Simulation summary

Al1 O3 Si1 (P-31m, #162), (0001) in-plane biaxial strain of +1.5%
functional: r2SCAN0
calculated energy gap: 7.90 eV

MnTiF6 (P-1), -1% biaxial strain in the (010) plane
functional: GW (G0W0@r2SCAN)
calculated energy gap: 4.59 eV